DFT results

| Compound | Space group | Case | Functional | Remark | Emission width at 0 K (hole capture at charge -1) [eV] |
|---|---|---|---|---|---|
| HfO2 | No. 29 | oxygen-site vacancy (V_O), on the O site with 4 Hf neighbours at a mean 2.18 Å, net spin 0 μB at charge 0 and 1 μB at charge -1 | DD-r²SCAN | such values missed their lab check | 0.48 |